First-principles data

## C12H18Mn3N4O18 (space group P-1)
r2SCAN+U+rVV10 results
bulk elastic modulus: 36 GPa

## CuAlSiSe4 (space group I-4)
DFT-r2SCAN results
bulk elastic modulus: 46 GPa

## Y4CoSe2S (space group P2/m)
DFT-r2SCAN results
bulk elastic modulus: 74 GPa

## TaNb2S6 (space group C2/m)
r2SCAN+rVV10 results
bulk elastic modulus: 46 GPa

## MgZn11Al (space group C2/m)
DFT-r2SCAN results
bulk elastic modulus: 83 GPa

## Ba2Pd2Sn (space group C2/c)
DFT-r2SCAN results
bulk elastic modulus: 48 GPa

## TiFeRuAl (space group F-43m)
DFT-r2SCAN results
bulk elastic modulus: 181 GPa

## Zr4Ir3 (space group R-3m)
DFT-r2SCAN results
bulk elastic modulus: 171 GPa

## simple cubic bismuth (space group Pm-3m)
r2SCAN+rVV10 results
bulk elastic modulus: 51 GPa
expt.: Bi (R-3m): bulk modulus 33 GPa (298 K)

## Tl2TeI6 (space group P21/c)
r2SCAN+rVV10 results
bulk elastic modulus: 16 GPa

## C3H10Cd2N2Se2 (space group Cmc21)
r2SCAN+rVV10 results
bulk elastic modulus: 24 GPa

## Li4Ba3Sb4 (space group Immm)
r2SCAN+rVV10 results
bulk elastic modulus: 35 GPa

## Sc6PtAg5 (space group Immm)
DFT-r2SCAN results
bulk elastic modulus: 97 GPa

## Ge2MoO6 (space group C2/c)
r2SCAN+U results
bulk elastic modulus: 81 GPa

## Sr7Os4O19 (space group C2/m)
DFT-r2SCAN results
bulk elastic modulus: 114 GPa

## CaLaAuTe3 (space group Cmcm)
r2SCAN+rVV10 results
bulk elastic modulus: 42 GPa

## Mg5In2Sn (space group Immm)
DFT-r2SCAN results
bulk elastic modulus: 48 GPa

## BaYF5 (space group P4/mmm)
DFT-r2SCAN results
bulk elastic modulus: 95 GPa

## NbNi4Au (space group F-43m)
DFT-r2SCAN results
bulk elastic modulus: 231 GPa

## La4FeRu3As4O4 (space group P-42m)
DFT-r2SCAN results
bulk elastic modulus: 100 GPa

## CuCoGeS4 (space group Imma)
DFT-r2SCAN results
bulk elastic modulus: 107 GPa

## La9Co2In3 (space group P-3m1)
DFT-r2SCAN results
bulk elastic modulus: 38 GPa

## SrNb4O6 (space group P4/mmm)
DFT-r2SCAN results
bulk elastic modulus: 203 GPa

## Sc5ZrZn4 (space group P4/mmm)
DFT-r2SCAN results
bulk elastic modulus: 80 GPa

## Y8Sb3PTe4 (space group R-3m)
r2SCAN+rVV10 results
bulk elastic modulus: 68 GPa

## BaCoRhGe2 (space group I-4m2)
DFT-r2SCAN results
bulk elastic modulus: 66 GPa

## Nb2RhS6 (space group C2/m)
r2SCAN+rVV10 results
bulk elastic modulus: 49 GPa

## Na6MnTe4 (space group P63mc)
r2SCAN+rVV10 results
bulk elastic modulus: 22 GPa

## Co5Ir3 (space group Cmmm)
DFT-r2SCAN results
bulk elastic modulus: 240 GPa

## La2In3Al (space group Fmmm)
DFT-r2SCAN results
bulk elastic modulus: 56 GPa

## Sr2PrCu2GaO7 (space group Ima2)
DFT-r2SCAN results
bulk elastic modulus: 126 GPa

## C8H11N3O4 (space group P21)
r2SCAN+rVV10 results
bulk elastic modulus: 23 GPa